{"formula": "Sr3InO", "sg": "Pm-3m", "xc": "BEEF-vdW", "bulk elastic modulus [GPa]": 36}
{"formula": "InSbS4", "sg": "P2/m", "xc": "MACE-MPA-0+D3(BJ) (machine-learned potential)", "remark": "doubtful: it relaxed to a cell whose proportions differ from the given one's by over 8%", "bulk elastic modulus [GPa]": 43}
{"formula": "Cu5As", "sg": "Cmmm", "xc": "r2SCAN meta-GGA", "bulk elastic modulus [GPa]": 144}
{"formula": "NaSnH", "sg": "Ama2", "xc": "DFT (PBEsol)", "bulk elastic modulus [GPa]": 21}